First-principles data

Within ωB97M-V//ωB97X-D3(BJ), gaseous PMe2(SiMe3) (name: dimethyl(trimethylsilyl)phosphine) is found to have a P 3p contribution to the orbital from which the electron is removed in vertical ionisation of 68 %, a H 1s contribution to the orbital from which the electron is removed in vertical ionisation of 9 %, a C 2p contribution to the orbital from which the electron is removed in vertical ionisation of 8 %, a P 3s contribution to the orbital from which the electron is removed in vertical ionisation of 8 %, a Si 3p contribution to the orbital from which the electron is removed in vertical ionisation of 5 % and a hole-orbital RMS radius (vertical ionisation) of 1.8 angstrom.